Simulation summary

Formula & Symmetry & System & Functional & Remark & Calculated band gap [eV] & experimental value \\
\hline
tetragonal Rb$_2$HCl & P4/mmm & - & r2SCAN & - & 3.77 & - \\
Ca2Rh3Pt2B4 & Fmmm & - & PBEsol & - & 0.00 & - \\
ScRuNiIn & F-43m & - & BLYP & - & 0.00 & - \\
In2Al2P3Sb & Cm & on the lattice of In2Al2As3Sb & HSE06 & - & 1.11 & - \\
orthorhombic KLi$_2$F$_3$ & Immm & -0.8% biaxial strain in the (010) plane & HISS & - & 10.74 & - \\
cubic KNaTa$_2$O$_6$ & Fm$\bar{3}$m & -3% biaxial strain in the (001) plane & B1WC & - & 3.57 & - \\
rhombohedral Ca$_2$SSe & R$\bar{3}$m & -1.5% uniaxial strain along [0001] & DD-PBE0 & - & 3.37 & - \\
CoPS4 & C2/m & - & LMBJ & - & 1.32 & - \\
orthorhombic Hf$_2$ZrVN$_4$ & Pmmm & - & HSE06 & - & 0.00 & - \\
tetragonal LiY$_2$AuO$_2$Te$_2$ & P$\bar{4}$m2 & +2.4% uniaxial strain along [100], other dimensions held & GW (G0W0@HSE06) & - & 1.63 & - \\
tetragonal BeCu$_2$GeSe$_4$ & I$\bar{4}$2m & - & r2SCAN & doubtful: the gap is so narrow that the bands may be crossed or inverted & 0.04 & - \\
BSe & R-3m & - & LMBJ & - & 2.61 & - \\
LaTi2PdIr & I4mm & - & HSE06 & - & 0.00 & - \\
cubic LaPd$_4$Zn & F$\bar{4}$3m & - & HISS & - & 0.00 & - \\
tetragonal In$_2$AlN$_3$ & I$\bar{4}$m2 & +1.5% biaxial strain in the (001) plane & evGW0@PBEsol & - & 1.20 & - \\
rhombohedral PRhF$_6$ & R$\bar{3}$ & - & HISS & - & 4.45 & - \\
rhombohedral NaIrS$_2$ & R$\bar{3}$m & - & HISS+SOC & - & 2.87 & - \\
TiRuSi2 & Pmn21 & - & r2SCAN-L & - & 0.00 & - \\
PdPtGe & P63mc & - & HSE06 & - & 0.00 & - \\
tetragonal Ga$_7$PSb$_6$ & I$\bar{4}$m2 & - & r2SCAN & - & 0.41 & - \\
α-quartz silicon dioxide & - & +6.75% shear strain between [1-100] and [0001] & LDA & - & 5.65 & unstrained SiO2 (quartz, P3121): band gap = 9.0 eV (approximate) \\
Mg2GeO4 & Fd-3m & +2% biaxial strain in the (001) plane & HSE06 & - & 5.03 & Mg2GeO4 (spinel, Fd-3m): optical gap = 5.1 eV (film, spectroscopic ellipsometry) \\
orthorhombic zirconium orthogermanate & C222$_1$ & - & vdW-DF-cx & - & 4.88 & - \\
tetragonal Hf$_2$GaSb$_3$ & P$\bar{4}$m2 & at 6 GPa & HSE06 & - & 0.00 & - \\